{"compound": "bare (111)-oriented copper surface", "system": "surface Cu atom (bonded to 9 Cu, and to N of the adsorbate; 0.2 Å above the adsorbate-free surface's top heavy atom; one of 2 alike) beside the adsorbed product of the step SiH3(NiPr2) → SiH3* + NiPr2*, adsorbate coverage of 1.14 per nm²", "method": "r2SCAN+rVV10", "remark": "the product may have lower forms", "shortest bond length Cu-Cu [Å]": 2.48, "longest bond length Cu-Cu [Å]": 2.62, "bond length Cu-N (to the adsorbate) [Å]": 2.03}